Simulation summary

crystal	space group	case	functional	remark	result
Zn3CdS4	Cm, No. 8	neutral S monovacancy (VS) (site 1 of 4), 32-atom host supercell, chemical potentials taken from the elemental phases	r²SCAN	-	formation energy 3.49 eV
PtNi3Si4	Pm, No. 6	-	r²SCAN	-	mean distance from Ni to its 10 nearest neighbours 2.511 Å; mean distance from Pt to its 10 nearest neighbours 2.574 Å
Sc8ZnPt15	C2	-	PBEsol	-	density of states within about 0.4 eV of the Fermi level 0.272 states/eV per atom
Cu3ZrHf	Cmcm, No. 63	-	PBEsol	-	elastic Debye temperature 295.8 K
AuTaHf2	P4/mmm, No. 123	(110) slab, 11.8-Å-thick slab	HSE06	-	work function 4.25 eV
GaInZn2Sr	Imm2, No. 44	-	HSE06	-	calculated band gap 0.00 eV
Ge5Si3C6	Cm, No. 8	As dopant on a Si site (AsSi) (site 3 of 3), 1 out of 9	LDA	doubtful: it includes the strain energy of another functional's geometry	substitution energy 2.20 eV
MoWTe4	Pmn2_1, No. 31	As dopant on a Te site (AsTe) (site 1 of 4), with 12.5% arsenic	LDA	-	density of states within about 0.4 eV of the Fermi level 0.371 states/eV per atom